ordered ZnS$_{0.5}$Se$_{0.5}$ (space group P3m1), under biaxial strain of +1% in the (0001) plane by r2SCAN => lowest Γ-point phonon frequency excluding acoustic modes (imaginary reported as negative) 64.16 cm-1
cubic mercury telluride (space group F-43m), +1.6% strain along [110], no Poisson relaxation by LDA => lowest Γ-point phonon frequency excluding acoustic modes (imaginary reported as negative) 113.9 cm-1
MoSeTe (space group P-6m2) by rev-vdW-DF2 => lowest Γ-point phonon frequency excluding acoustic modes (imaginary reported as negative) 26.52 cm-1
ceria (cerium dioxide) by LDA => lowest Γ-point phonon frequency excluding acoustic modes (imaginary reported as negative) 295.1 cm-1, mean electronic dielectric constant ε$_∞$ 7.835; vs experiment: electronic permittivity 5.31 (fluorite)
Bi$_2$Te$_3$ (bismuth telluride) (space group R-3m), under biaxial strain of -0.8% in the (0001) plane by PBE+D3(BJ) => lowest Γ-point phonon frequency excluding acoustic modes (imaginary reported as negative) 42.13 cm-1
ordered SnS$_{1.25}$Se$_{0.75}$ (space group Cm) by PET-OMat-S (machine-learned potential) => lowest Γ-point phonon frequency excluding acoustic modes (imaginary reported as negative) 57.73 cm-1
SnSiO3 (space group R32) by MACE-MPA-0 (machine-learned potential) => lowest Γ-point phonon frequency excluding acoustic modes (imaginary reported as negative) -65.08 cm-1
NiCuAl2 (space group P4/mmm), -3% biaxial strain in the (110) plane by MACE-MPA-0 (machine-learned potential) => lowest Γ-point phonon frequency excluding acoustic modes (imaginary reported as negative) 133.3 cm-1
ordered Na$_{0.8}$Li$_{0.2}$H (space group I4/mmm) by PBEsol => lowest Γ-point phonon frequency excluding acoustic modes (imaginary reported as negative) -157.8 cm-1
hexagonal zinc telluride (space group P6$_3$mc), under biaxial strain of +2.4% in the (0001) plane by PBE => lowest Γ-point phonon frequency excluding acoustic modes (imaginary reported as negative) 34.97 cm-1
trigonal barium disilicide, strained +1.5% in shear between [11-20] and [0001] by PBE+D3 => lowest Γ-point phonon frequency excluding acoustic modes (imaginary reported as negative) 132.8 cm-1
MnFeCo2 (space group P4/mmm) by MEAM (force field) => lowest Γ-point phonon frequency excluding acoustic modes (imaginary reported as negative) 196.8 cm-1
HfGeSi$_4$N$_8$ (space group F-43m) by PBEsol => lowest Γ-point phonon frequency excluding acoustic modes (imaginary reported as negative) 184.1 cm-1, mean electronic dielectric constant ε$_∞$ 6.416, polarization-averaged long-wavelength refractive index 2.533, birefringence (n$_e$ − n$_o$) 0.000
ordered In$_{0.25}$Ga$_{0.25}$Al$_{0.5}$Sb (space group Pm) by PET-MAD-S 1.6 (machine-learned potential) => lowest Γ-point phonon frequency excluding acoustic modes (imaginary reported as negative) 34.57 cm-1
ordered Cd$_{0.5}$Zn$_{0.5}$Te (space group P3m1), under biaxial strain of -0.5% in the (0001) plane by bond-order (force field) => lowest Γ-point phonon frequency excluding acoustic modes (imaginary reported as negative) 62.01 cm-1
LiAu$_2$N (space group P4/mmm) by LDA => lowest Γ-point phonon frequency excluding acoustic modes (imaginary reported as negative) -38.67 cm-1